Calculations on Ca and Zr co-doped wurtzite AlN (16.7% and 16.7% of cation sites, respectively) (single-domain (0001) epitaxial film, 0% biaxial strain, alloy modeled by one Al₃₂Ca₈Zr₈N₄₈ SQS) with r2SCAN+rVV10 yield a clamped-ion piezoelectric constant e33 of -0.53 C/m², an internal-strain part of the piezoelectric constant e33 of 2.33 C/m² and a clamped-ion elastic constant C33 of 365 GPa.
With r2SCAN+rVV10, we obtain for polar orthorhombic (Pca21) ZrO2 with Lu on 3.12% of the cation sites and Nb on 3.12% of the cation sites (stress-free, one quasi-random Zr30LuNbO64 cell, single domain, axis 1 the long one and 3 along the polarization as counted from fluorite) a clamped-ion piezoelectric constant e33 of 0.66 C/m², an internal-strain part of the piezoelectric constant e33 of -2.33 C/m² and a clamped-ion elastic constant C33 of 422 GPa.
Calculations on polar orthorhombic (Pca21) ZrO2 with Ce on 6.25% of the cation sites ((111) film at -1% biaxial strain, one quasi-random Zr30Ce2O64 cell, single domain, axis 1 the long one and 3 along the polarization as counted from fluorite) with r2SCAN+rVV10 yield a clamped-ion piezoelectric constant e33 of 0.66 C/m², an internal-strain part of the piezoelectric constant e33 of -2.60 C/m² and a clamped-ion elastic constant C33 of 426 GPa.
Calculations on polar orthorhombic (Pca21) Hf₀.₅Zr₀.₅O₂ with Er on 12.5% of the cation sites and compensating vacancies on 3.12% of the O sites (fully relaxed (zero stress), one Hf₁₄Zr₁₄Er₄O₆₂ SQS realization, single ferroelectric domain, Voigt axes 1 ∥ long lattice vector and 3 ∥ P counted from fluorite) with r2SCAN+rVV10 (remark: functionals disagree widely) yield a clamped-ion piezoelectric constant e33 of 0.50 C/m² and an internal-strain part of the piezoelectric constant e33 of -1.22 C/m².
Calculations on wurtzite GaN doped with 8.33% Sc on the cation sites (single-domain (0001) epitaxial film, +1% biaxial strain, alloy modeled by one Ga₄₄Sc₄N₄₈ SQS) with r2SCAN+rVV10 yield a clamped-ion piezoelectric constant e33 of -0.84 C/m², an internal-strain part of the piezoelectric constant e33 of 2.00 C/m² and a clamped-ion elastic constant C33 of 420 GPa.
With r2SCAN+rVV10, we obtain for ZrO₂ (polar orthorhombic, No. 29) doped with Al and Ta on 12.5% and 12.5% of the cation sites respectively (fully relaxed (zero stress), one Zr₂₄Al₄Ta₄O₆₄ SQS realization, single ferroelectric domain, Voigt axes 1 ∥ long lattice vector and 3 ∥ P counted from fluorite) a clamped-ion piezoelectric constant e33 of 0.53 C/m², an internal-strain part of the piezoelectric constant e33 of -2.37 C/m² and a clamped-ion elastic constant C33 of 446 GPa.
With r2SCAN+rVV10, we obtain for Zn and Ti co-doped wurtzite AlN (16.7% and 16.7% of cation sites, respectively) (single-domain (0001) epitaxial film, +3% biaxial strain, alloy modeled by one Al₃₂Zn₈Ti₈N₄₈ SQS) a clamped-ion piezoelectric constant e33 of -0.52 C/m², an internal-strain part of the piezoelectric constant e33 of 3.12 C/m² and a clamped-ion elastic constant C33 of 372 GPa.
With r2SCAN+rVV10, we obtain for polar orthorhombic (space group No. 29) ZrO₂ with Ca on 3.12% of cation sites, compensating V_O on 1.56% and uncompensated V_O on 3.12% of O sites (fully relaxed (zero stress), one Zr₃₁CaO₆₁ SQS realization, single ferroelectric domain, Voigt axes 1 ∥ long lattice vector and 3 ∥ P counted from fluorite) a clamped-ion piezoelectric constant e33 of 0.60 C/m², an internal-strain part of the piezoelectric constant e33 of -2.46 C/m² and a clamped-ion elastic constant C33 of 404 GPa.
Calculations on wurtzite AlN doped with 4.17% B on the cation sites (single-domain (0001) epitaxial film, -3% biaxial strain, alloy modeled by one Al₄₆B₂N₄₈ SQS) with r2SCAN+rVV10 yield a clamped-ion piezoelectric constant e33 of -0.58 C/m², an internal-strain part of the piezoelectric constant e33 of 1.51 C/m² and a clamped-ion elastic constant C33 of 552 GPa.
Calculations on wurtzite Al₀.₆₇Sc₀.₃₃N doped with 16.7% Y on the cation sites (single-domain (0001) epitaxial film, +3% biaxial strain, alloy modeled by one Al₂₄Sc₁₆Y₈N₄₈ SQS) with r2SCAN+rVV10 yield a clamped-ion piezoelectric constant e33 of -0.22 C/m², an internal-strain part of the piezoelectric constant e33 of 4.17 C/m² and a clamped-ion elastic constant C33 of 312 GPa.
With r2SCAN+rVV10, we obtain for Zn and Ti co-doped wurtzite AlN (16.7% and 16.7% of cation sites, respectively) (zero external stress, random alloy modelled by one Al₃₂Zn₈Ti₈N₄₈ SQS, no domain walls) a clamped-ion piezoelectric constant e33 of -0.71 C/m², an internal-strain part of the piezoelectric constant e33 of 2.32 C/m² and a clamped-ion elastic constant C33 of 422 GPa.
With r2SCAN+rVV10, we obtain for polar orthorhombic (Pca21) Hf₀.₅Zr₀.₅O₂ with Ga on 12.5% of the cation sites and compensating vacancies on 3.12% of the O sites ((001)-oriented film, ε = +2% (biaxial), one Hf₁₄Zr₁₄Ga₄O₆₂ special quasirandom structure, monodomain, x1 along the long cell axis, x3 along P referenced to fluorite) (remark: the polar phase is strongly distorted) a clamped-ion piezoelectric constant e33 of 0.38 C/m², an internal-strain part of the piezoelectric constant e33 of -2.25 C/m² and a clamped-ion elastic constant C33 of 412 GPa.